Computed values

Formula & Symmetry & Case & Functional & Remark & Result \\
\hline
orthorhombic BrInO$_{3}$Sn & Pmmm & - & DFT (PBE) & - & density of states within about 0.4 eV of the Fermi level 0.174 states/eV per atom \\
Mg5CdSeTe5 & Cm & - & PBEsol+D3(BJ) & doubtful: it includes the strain energy of another functional's geometry & formation energy -0.72 eV per atom \\
trigonal Ge$_{2}$SbScTe$_{5}$ & P3m1 & Sn replacing Sb, 1 out of 4 & rev-vdW-DF2 & - & calculated widest gap near the Fermi level 0.345 eV; calculated gap between filled and empty levels 0.000 eV \\
monoclinic Be$_{24}$HfMn & C2/m & Ga replacing Be (site 5 of 10), 1 out of 24 & DFT (PBE) & - & lattice constant a 8.518 Å; lattice constant b 7.398 Å; lattice constant c 8.495 Å; mean distance from the doped site to its 14 nearest neighbours 2.480 Å; change in volume per atom 3.579 % \\
HfTi2N3 & P-3m1 & - & PET-MAD-S 1.6 (machine-learned potential) & - & formation energy -1.96 eV per atom \\
tetragonal CdKSb & P4/nmm & neutral Cd vacancy, 24-site supercell & DFT (PBEsol) & doubtful: the moment doesn't fit the electron count, so bands are partly filled on this k-mesh & net spin moment of the cell 0.663 μB; largest spin moment on one atom 0.045 μB \\
orthorhombic CoCuFe$_{2}$ & Pmmm & - & PET-OMat-S (machine-learned potential) & - & bulk modulus 146 GPa \\
Sc2Ge2Te5 & P-3m1 & neutral Te vacancy (next to 3 Sc), 36-atom cell & rev-vdW-DF2 & doubtful: the moment doesn't fit the electron count, so bands are partly filled on this k-mesh & calculated widest gap near the Fermi level 0.344 eV; calculated gap between filled and empty levels 0.000 eV \\
Ag & - & (111) surface, slab thickness = 7.2 Å & DFT (PBE) & - & density of states within about 0.2 eV of the Fermi level 0.304 states/eV per atom \\
Si2CGe & P3m1 & Ga substituting for Si (next to 4 C), 6.25% Ga & GFN1-xTB (tight binding) & - & density of states within about 0.4 eV of the Fermi level 0.087 states/eV per atom \\
trigonal CN$_{2}$Zr$_{3}$ & P$\bar{3}$m1 & Pb replacing Zr (next to 6 N), 1 out of 12 & DFT (LDA) & - & density of states within about 0.4 eV of the Fermi level 0.245 states/eV per atom \\
trigonal As$_{2}$GaIn$_{2}$Sb & P3m1 & (11$\bar{2}$0) surface, slab thickness = 4.3 Å & DFT (PBEsol) & - & surface energy 0.40 J/m² \\